Computed values

single Au atom on defective monolayer h-BN (free-standing, 4-atom vacancy: one B and its three first neighbours) by HSE06+rVV10 on r2SCAN+rVV10 geometries (remark: the same calculation in r2SCAN+rVV10 missed its lab check) → −ΔE_ads at the most stable site, relative to the free atom 1.80 eV, energy of the transition state for crossing the sheet, with the free atom as zero -1.73 eV, ΔE at the most stable site, relative to an adatom on the defect-free sheet -1.48 eV, energy at the through-sheet saddle point with respect to an adatom on the defect-free sheet -1.41 eV